Computed values

TiCeGe (space group I4/mmm) by r²SCAN => calculated band gap E_g 0.0 eV; vs experimental value: TiCeGe (tetragonal, P4/nmm): band gap = 0 eV (a metal, no gap)